Computed values

| Compound | Symmetry | Method | Result |
|---|---|---|---|
| LiNpSeS | R3m | HSE | calculated electronic band gap 1.09 eV |
| ScZrNi<sub>2</sub>Al<sub>4</sub> | Amm2 | r²SCAN | colour parameter L* 78; colour parameter a* -1; b* coordinate in CIELAB colour space 7; CIE 1976 a,b chroma 7 |
| Rb2In2Sb2O | C2/m | r2SCAN+rVV10 shifted to the HSE06 gap | RI (long-wavelength limit) 2.86; high-frequency dielectric constant 8.15; index of refraction n for 589 nm light 3.62; zero-frequency electronic birefringence Δn(0) 0.596; birefringence (λ = 589 nm) 1.515; absorption threshold for vertical transitions at α = 1 μm⁻¹ 1.48 eV |
| Ca<sub>6</sub>HfO<sub>8</sub> | Fm-3m | r²SCAN | G 74.2 GPa; Young's modulus (Y) 181 GPa; Poisson ratio (ν) 0.22; crystal density 4.20 g/cm^3; inverse volume compressibility 109 GPa; universal anisotropy index A^U 0.00 |